Simulation summary

Crystal; Space group; Functional; Remark; Electron effective mass [electron masses]
RbMgInF4 (rubidium magnesium indium fluoride); I4mm; PBEsol; -; 0.59
KSnSe2S; P-1; HSE06; doubtful: it relaxed to a cell whose proportions differ from the given one's by over 8%; 0.74
LiHfRhSn intermetallic; F-43m; PBEsol; -; 2.45
SrHg3F8 (strontium mercury fluoride); Pm-3m; TASK; -; 0.50
MgSnZn2O4 (magnesium tin zinc oxide); Pmm2; r2SCAN+rVV10; -; 0.55
K3AuS2; R-3c; WC; -; 0.51
Y2ScAlN4 (yttrium scandium aluminum nitride); Pmmm; r2SCAN; doubtful; 0.28
NaLi3TiS4 (sodium lithium titanium sulfide); P-43m; LAK; doubtful; 2.07
Na6S2Se; I4/mmm; HISS; -; 0.30
Be2Zn4S2TeSe3; C2; r2SCAN; -; 0.20
In2Al3As4Sb; Cm; PBEsol; -; 0.06
HfPt2S6 (hafnium platinum sulfide); R-3; rVV10; doubtful; 0.74
Ga4TeS3Se2; Cm; PBEsol; -; 0.46
MgHgZn2Se4 (magnesium mercury zinc selenide); R3m; r2SCAN; -; 0.10
zinc zirconate; R-3; PBEsol; -; 2.00
Mg2In2Se5 (magnesium indium selenide); P-3m1; PBEsol+D3(BJ); -; 0.10
LaAuS2 (lanthanum gold sulfide); Pnnm; r2SCAN; -; 0.39
MgZn3Se3Te; Cm; PBEsol; -; 0.11
LuScSi2O7; C2; LDA; -; 1.96
LiYNiSi (lithium yttrium nickel silicide); F-43m; TASK; -; 0.63
Cu2InGaO4 (copper indium gallium oxide); C2/m; r2SCAN; -; 0.47
InGaSSe2; Cc; optB86b-vdW; -; 0.22
Mg2ZnI6; C2/m; r2SCAN+D4; -; 0.89
GaAl2As2Sb; Pm; mBJ; -; 0.31
AgCuCdGeS4; I-4; PBEsol; -; 0.07
CaWSe4 (calcium tungsten selenide); I4_1/a; r2SCAN; -; 0.76
SnTaAsO6; P312; r2SCAN; -; 0.86
In2As2STe5; R3m; r2SCAN; doubtful: the gap is so narrow that the bands may be inverted; 0.19
ZnSnSe3 (zinc tin selenide); R-3; TASK; -; 0.16
Ba5Sb2OSe; P4/mmm; AM05; -; 0.19
InAl3O6; Cm; SOGGA; -; 0.33
LaTeF; P-6m2; PBEsol; -; 0.20